Simulation summary

MoGaAs (space group I4mm)
functional: PW91
electronic density of states near the Fermi level (within about 0.2 eV): 0.217 states/eV per atom
average electron speed at the Fermi level: 3.576 10⁵ m/s

Eu3Zn4Si4 (space group Immm)
functional: PBE+U
E_form: -0.41 eV atom⁻¹

cubic perovskite potassium germanium iodide
functional: PET-MAD-S 1.6 (machine-learned potential)
minimum optical phonon frequency ω_min at the Γ point (imaginary modes negative): -85.05 cm^-1

AlTaN2O (space group C2/m)
functional: DFT (PBEsol)
E_form: -1.49 eV atom⁻¹

titanium tetrachloride (space group P2/c), at the lattice parameters of HfCl4
functional: HSE03
calculated smallest direct gap: 3.483 eV

SiGe (space group C2/m), (100) in-plane biaxial strain of +0.75%
functional: GLLB-SC
conduction-band effective mass: 0.30 m0

Bi4GaAlSb6 (space group Pm)
functional: r2SCAN meta-GGA
electronic density of states near the Fermi level (within about 0.4 eV): 0.277 states/eV per atom

SrCu2O2 (space group I41/amd), (001) in-plane biaxial strain of +0.8%
functional: rigid-ion Morse (force field)
remark: doubtful: it relaxed to a cell whose proportions differ from the given one's by over 8%
atomic volume: 13.8 Å^3/atom

nickel tantalate (space group P42/mnm), moments aligned ferromagnetically
functional: DFT (PBE)
magnetic moment per atom: 0.22 μ_B/atom

Ta3Co3Ge2Si (space group P-6)
functional: RPBE
atomic volume: 14.2 Å^3/atom

NaLiSbNbS6 (space group R3)
functional: MACE-MPA-0 (machine-learned potential)
atomic volume: 24.6 Å^3/atom

Mg4HfTiO8 (space group P2221)
functional: HSE06 hybrid DFT
calculated band gap Eg: 5.29 eV

NbW2CN2 (space group P-6m2), (0001) in-plane biaxial strain of -1.6%
functional: DFT (PBEsol)
a: 2.852 Å
lattice constant c: 8.581 Å
crystal density: 13.76 g/cm³
mean distance to the closest neighbouring atom: 2.172 Å
shortest W–X distance (X in the first shell): 2.162 Å
d_max from W to its first coordination shell: 2.168 Å

SnGeO4 (space group Cmmm), +3% biaxial strain in the (010) plane
functional: r2SCAN meta-GGA
minimum optical phonon frequency ω_min at the Γ point (imaginary modes negative): 160.6 cm^-1

Ga5AlN6 (space group P3m1), (0001) in-plane biaxial strain of -1%
functional: DFT (PBEsol)
hole eff. mass (directional harmonic avg.): 0.526 m0
energy relative to the unstrained structure: 3.066 meV atom⁻¹
mean biaxial stress (tension positive): -4.488 GPa

Sr2MgReO6 (space group Fm-3m), at 20 GPa
functional: DFT (PBE)
a: 7.668 Å
crystal density: 7.096 g/cm³
mean distance to the closest neighbouring atom: 2.062 Å
shortest Re–X distance (X in the first shell): 1.895 Å
d_max from Re to its first coordination shell: 1.895 Å
change in cell volume: -11.02 %